formula & space group & case & theory & result \\
\hline
NiTiGe & P-6m2 & on the lattice of TiIrGe & DFT-LDA & electronic DOS in a window of about ±0.2 eV centered on the Fermi energy 0.732 states/eV per atom; Fermi velocity averaged over the Fermi surface 2.521 10⁵ m/s \\
MnTlCsCl4Br2 & I-4m2 & - & HSE06 hybrid DFT & volume 30.9 A^3/atom \\
Cu6Sn & R-3m & - & PET-OMat-S (machine-learned potential) & volume 13.4 A^3/atom \\
PtCu3Ag3 & Cmcm & -0.5% biaxial strain in the (100) plane & r2SCAN meta-GGA & maximum distance from Cu to its first-shell neighbors 3.063 Å; strain component in the direction normal to (100) 0.584 % \\